Simulation summary

- scheelite-type hafnium(IV) silicate [I4$_{1}$/a, no. 88]: HSE electronic permittivity 3.86, refractive index 1.96, birefringence 0.012, reflectance below the gap 0.106, electronic polarisability 6.78 Å³ per formula unit [experiment: HfSiO4 (phase not stated): electronic permittivity 3.8]
- 6H-Ba$_{3}$NiRu$_{2}$O$_{9}$, 600 K: r2SCAN+U cubic forces at classical thermal displacements percent of harmonic 24, four phonon percent of heat carrying phonons scattering 13, tunnelling percent of conductivity 22
- Sr3Fe3TaSi2O14 [P321]: r2SCAN+U and HSE06 static dielectric constant 20.0
- Cs2S [Pnma], holes: HSE06+SOC Seebeck coefficient at 600 K (doping 1e+18 per cm³) 756 μV/K, Seebeck coefficient at 600 K (doping 1e+19 per cm³) 558 μV/K, Seebeck coefficient at 600 K (doping 1e+20 per cm³) 360 μV/K, Seebeck coefficient at 600 K (doping 1e+21 per cm³) 171 μV/K